Calculated properties

Within r²SCAN on r²SCAN+rVV10 geometries, intact adsorbed HNEtMe on clean Si(100)-p(2×2) with buckled dimers (0.85 nm⁻² coverage) is found to have a vacuum-level shift upon adsorption (vs. the adsorbate-free surface) of -1.10 eV.
Intact adsorbed HexSH on α-cristobalite SiO2(101) with 4.9 Q³ silanols/nm² (0.61 nm⁻² coverage) was studied in r²SCAN on r²SCAN+rVV10 geometries, where its vacuum-level shift upon adsorption (vs. the adsorbate-free surface) equals -0.07 eV.
Within r²SCAN on r²SCAN+rVV10 geometries, intact adsorbed ZnEt2 on hydroxylated α-Al2O3(0001), with 15.3 bridging OH per nm² (coverage 0.73 per nm²) is found to have a vacuum-level shift upon adsorption (vs. the adsorbate-free surface) of 0.51 eV.